pristine cobalt (0001) substrate, surface Co atom (bonded to 9 Co, and to N of the adsorbate; 0.1 Å above the adsorbate-free surface's top heavy atom) beside the adsorbed product of the step NH3 → NH2* + H* (NH3 dissociates at a bond to H), coverage 1.19 per nm² by r2SCAN ΔSCF on r2SCAN+rVV10 geometries (remark: the product may have lower forms; about the mean of a spin-split line) → core-level Co 2p3/2 binding-energy shift (relative to the substrate's own line) 0.03 eV, initial-state part of the Co 2p3/2 shift (relative to the substrate's own line) -0.02 eV, final-state (screening) part of the Co 2p3/2 shift (relative to the substrate's own line) 0.05 eV
hydroxylated α-Al2O3(0001), with 15.3 bridging OH per nm², Co atom (in C2CoO2; bonded to 2 C, and to 2 O of the surface) of the adsorbed product of the step O-H* + CoCp(CO)2 → O-Co(CO)2* + CpH, coverage 0.73 per nm² by HSE06 ΔSCF on r2SCAN+rVV10 geometries (remark: not checked against measurements; the product may have lower forms; less sure, as electrons probably drifted into a level that the hole pulls down; less sure for a transition metal in a compound) → core-level Co 2p3/2 binding-energy shift (relative to Co bonded to 7 C in gaseous CoCp(CO)2) -1.39 eV